Mg6ZnO7 [R-3m]
functional: PBEsol
orientationally averaged effective hole mass (harmonic average): 1.601 m₀

monoclinic N2 Si1 Zn1 [P2_1/c, #14], -1.5% biaxial strain in the (001) plane
functional: PBE+U
remark: doubtful
orientationally averaged effective hole mass (harmonic average): 1.123 m₀

orthorhombic Al1 In1 N4 Sc2 [Pmmm, #47]
functional: PBE
orientationally averaged effective hole mass (harmonic average): 0.345 m₀

monoclinic Ag2 C1 O3 [C2/m, #12], at 5 GPa
functional: PBE
remark: doubtful: the gap is so narrow that the bands may be inverted
orientationally averaged effective hole mass (harmonic average): 1.493 m₀

beta-tridymite SiO2 [P63/mmc], +2.4% biaxial strain in the (0001) plane, other dimensions held
functional: PBEsol
remark: doubtful
orientationally averaged effective hole mass (harmonic average): 1.516 m₀

rhombohedral Pb3 S4 Zn1 [R-3m, #166]
functional: PBE
orientationally averaged effective hole mass (harmonic average): 0.191 m₀

baddeleyite TiO2, -1.5% biaxial strain in the (010) plane, other dimensions held
functional: revPBE
orientationally averaged effective hole mass (harmonic average): 1.349 m₀
experimental value: unstrained TiO2 (anatase, I41/amd): hole mass = 0.8 m_e (298 K)

orthorhombic Hf1 Li2 Pb1 Se4 [Pmm2, #25], at 3 GPa
functional: GLLB-SC
remark: doubtful
orientationally averaged effective hole mass (harmonic average): 0.586 m₀

HfSiO4 [P2], -2.25% uniaxial strain along [010], other dimensions held
functional: r²SCAN
remark: doubtful
orientationally averaged effective hole mass (harmonic average): 2.601 m₀
elastic strain energy: 4.209 meV per atom

orthorhombic La1 Na1 O6 Ti2 [Pmm2, #25], at 2.5 GPa
functional: PBE
remark: doubtful
orientationally averaged effective hole mass (harmonic average): 1.401 m₀

Ga5PAs4 [I-4]
functional: WC
orientationally averaged effective hole mass (harmonic average): 0.088 m₀
Hill shear modulus: 43.33 GPa
VRH-averaged elastic modulus E: 108.8 GPa
elastic stiffness coefficient c11: 123.3 GPa
elastic stiffness coefficient c12: 44.88 GPa

orthorhombic Au1 K1 O2 [Cmcm, #63], +2% uniaxial strain along [001], other dimensions held
functional: PBE
remark: doubtful
orientationally averaged effective hole mass (harmonic average): 2.240 m₀
elastic strain energy: 4.009 meV per atom

hexagonal Ga1 N1 [P6_3/mmc, #194]
functional: rev-vdW-DF2
remark: doubtful
orientationally averaged effective hole mass (harmonic average): 1.601 m₀
experimental value: Ga1 N1 (wurtzite, P63mc): hole mass = 0.8 m_e

monoclinic Nb1 O5 Ta1 [Pm, #6], +0.8% biaxial strain in the (001) plane
functional: PBEsol
remark: doubtful
orientationally averaged effective hole mass (harmonic average): 2.202 m₀

Pb2BiTaO6 [R-3], +1% uniaxial strain along [11-20]
functional: PBE
remark: doubtful
orientationally averaged effective hole mass (harmonic average): 0.503 m₀

rhombohedral Al1 In1 O3 [R3, #146]
functional: GLLB-SC
remark: doubtful
orientationally averaged effective hole mass (harmonic average): 2.715 m₀